optB88-vdW run on B11 TiAg, W_Ti defect, substitution level 1/16 (remark: doubtful: it includes the strain energy of another functional's geometry) finished: substitutional energy = 1.15 eV
DFT-PBEsol run on SnGe (Cm, #8), As_Ge defect (next to 2 Ge and 2 Sn), substitution level 1/18 finished: substitutional energy = 0.20 eV
DFT-r2SCAN run on SrAuP (P2₁3, #198), Y_Sr defect, substitution level 1/8 finished: substitutional energy = 0.42 eV
DFT-PBEsol run on NbMo₇ (P4/mmm, #123), Ti_Mo defect (site 1 of 4), substitution level 1/28 finished: substitutional energy = -0.70 eV
DFT-HSE06 run on MnZnGa₂ (P4/mmm, #123), Cu_Zn defect, substitution level 1/8 finished: substitutional energy = -0.14 eV
DFT-r2SCAN run on La₅Ni₂Sb (Fmmm, #69), Bi_Sb defect, substitution level 1/4 finished: substitutional energy = 0.51 eV
DFT-HSE06 run on Cu₂HgSnTe₄ (I4̄2m, #121), Na_Hg defect, substitution level 1/4 (remark: doubtful: it includes the strain energy of another functional's geometry) finished: substitutional energy = -0.32 eV
PET-OMAD-S (machine-learned potential) run on NbMo3SSe7 (P3m1), Cl substituting for S, 1 in 4 (remark: doubtful: it includes the strain energy of another functional's geometry) finished: substitutional energy = 0.68 eV